Computed values

## CsCuSe3 (C2/c)
r2SCAN results
magnetic moment: 0.00 μB/atom

## Tl₁₁InI₈ (P4)
PBE results
magnetic moment: 0.00 μB/atom